DFT results

r2SCAN predicts that cubic Li₂O (space group Fm3̄m, cubic) ((111) plane strained biaxially by +2%, remaining dimensions unchanged) has a calculated smallest direct gap of 6.010 eV.
GW (G₀W₀@PBE) gives tetragonal K₂NaCl₃ (space group I4/mmm, tetragonal) a calculated smallest direct gap of 7.701 eV.
HSE06 gives trigonal ordered AlP₀.₂₅As₀.₅Sb₀.₂₅ (space group P3m1, trigonal) a calculated smallest direct gap of 1.151 eV.
PBE0@PBE predicts that ZnP4 (space group P41212) (-1.2% uniaxial strain along [100]) has a calculated smallest direct gap of 1.983 eV.